DFT results

With PBEsol+DMFT, we obtain for tetragonal Fe-Pt-Ni compound FePt2Ni (P4mm) a largest long-lived d-shell local moment in the paramagnetic state of 2.530 μ_B and a max. instantaneous d moment of 2.758 μ_B.